[MACE-MPA-0 (machine-learned potential)] Fe3Pt2Ni3 [P4mm], -4.5% uniaxial strain along [110]: average volume per atom = 12 Å^3/atom
[DFT (PBEsol)] ZrMoN2 [P-3m1], +1% uniaxial strain along [0001]: average volume per atom = 11 Å^3/atom